layered perovskite Rb₂MgF₄ / HSE06 / volume per atom 16.5 Å³/atom
Tl2ThSnS4 [P2/m] / HSE06 / crystal density 6.513 g/cm3 / mean nearest-neighbour distance 2.916 Å / lattice constant a 7.294 Å / b-axis lattice constant 4.195 Å / cell parameter along the c axis 7.766 Å / conventional unit-cell parameter β 107.7 °